## VTe4 in P4/mcc
r2SCAN+rVV10 results
total magnetic moment per atom: 0.00 μ_B/atom

## S in Pnnm
HSE results
calculated smallest direct gap: 3.30 eV

## Fe$_4$YSi$_2$ in Pnnm, #58, (010) surface plane
r²SCAN results
surface energy per unit area: 2.04 J m⁻²

## AlSbO4 in P2/c, no spin
r2SCAN+rVV10 results
calculated smallest direct gap: 3.12 eV

## MoV$_2$O$_4$ in Imma, #74
r2SCAN+U results
total magnetic moment per atom: 0.29 μ_B/atom

## NiTe$_3$O$_8$ in Ia-3, #206, (321) surface plane, non-spin-polarized
r2SCAN+rVV10 results
remark: may be polar
surface energy per unit area: 1.17 J m⁻²

## PdCoSi in P-62m, #189, (20-21) surface plane
r²SCAN results
surface energy per unit area: 1.71 J m⁻²

## RuCo in Pmma, #51
r²SCAN results
modulus of rigidity: 131 GPa
E: 334 GPa

## TiAl$_2$AuS$_5$ in P3m1, #156
r2SCAN+rVV10 results
V/N: 19.2 Å³ per atom

## HfScLaO$_5$ in C2/m, #12
r²SCAN results
V/N: 13.6 Å³ per atom

## Tl2Hg2Cd4Te7 in P42nm
r2SCAN+rVV10 results
modulus of rigidity: 7 GPa
E: 20 GPa

## BaCdPF in R-3m, (10-14) surface
r²SCAN results
surface energy per unit area: 0.40 J m⁻²